DFT-r2SCAN predicts that double perovskite Ca<sub>2</sub>ScSbO<sub>6</sub> (temperature: 300 K) has a 50% thermal conductivity accumulation frequency at 100 nm grain size of 95 cm⁻¹ and a 90% thermal conductivity accumulation frequency at 100 nm grain size of 267 cm⁻¹. r2SCAN+rVV10 predicts that Ag1 Ba1 La1 S1 Te2 in Cmcm (temperature: 600 K) has a κ<sub>L</sub> along a in a single 100 nm grain of 0.94 W m⁻¹ K⁻¹, a lattice thermal conductivity κ<sub>L</sub> of an individual 100 nm crystallite along the b axis of 0.62 W m⁻¹ K⁻¹ and a lattice thermal conductivity along the c axis within a single 100 nm grain of 0.86 W m⁻¹ K⁻¹. DFT-r2SCAN gives Ba2 Cu2 F2 S1 Se1 in P4mm a frequency of the strongest Raman-active phonon of 97 cm⁻¹, a percentage of the total Raman spectral area in the strongest line of 50, an absolute Raman efficiency of the dominant peak of 660 ×10⁻⁹ per cm per sr, a spectrally integrated Raman efficiency (all bands) of 1300 ×10⁻⁹ per cm per sr and an average high-frequency dielectric constant ε<sub>∞</sub> of 5.25. r2SCAN with spin–orbit coupling gives electrons in Li3SmBi2 in P-3m1 (remark: The undoped crystal's own electrons and holes change the coefficient by 10 μV/K or more up to 10²¹ per cm³ at 300 K, up to 10²¹ at 600 K and up to 10²¹ at 900 K, and the second set's often at heavier doping and lower temperature too. Those values hang on the overlap, and on giving electrons and holes the same relaxation time. r2SCAN can close a real gap. In the DFT code and without spin-orbit coupling, HSE06 gives these bands no gap) a maximum S²σ/τ at room temperature of 8.3 ×10¹⁰ W/(m K² s), a maximum S²σ/τ at 600 K of 24 ×10¹⁰ W/(m K² s) and a maximum S²σ/τ at 900 K of 39 ×10¹⁰ W/(m K² s).